{"formula": "Cu(100) with 0.5 ML Cl in fourfold hollows, c(2×2)", "case": "RuO4 adsorbed, 1.01 nm² surface unit cell", "xc": "r²SCAN+rVV10", "d_min(Ru_molecule–Cl_surface) [angstrom]": 3.51, "Bader charge of the adsorbate [e]": -0.14}